Simulation summary

cubic Cu6GaO8 (Fm-3m, no. 225) by DFT-r2SCAN -> formation energy -0.90 eV per atom
monoclinic ErFNaO4P (C2/m, no. 12) by DFT-r2SCAN -> formation energy -3.24 eV per atom
monoclinic tin(II) tetrafluoroborate (Sn(BF4)2) (C2/m, no. 12) by r²SCAN+rVV10 -> formation energy -2.91 eV per atom
monoclinic niobium dioxide (NbO2) (P2_1/c, no. 14) by DFT-r2SCAN -> formation energy -2.75 eV per atom; vs experiment: Nb2O4 (I41/a): formation enthalpy = -387.8 kcal/mol (298 K)
triclinic HK2S4SbZn (P-1, no. 2) by DFT-r2SCAN -> formation energy -0.92 eV per atom
hexagonal GdN7Si4Sr (P6_3mc, no. 186) by DFT-r2SCAN -> formation energy -1.43 eV per atom
triclinic AgAlO8Si3 (P-1, no. 2) by DFT-r2SCAN -> formation energy -2.75 eV per atom
thiospinel FeRh2S4 by DFT-r2SCAN -> formation energy -0.60 eV per atom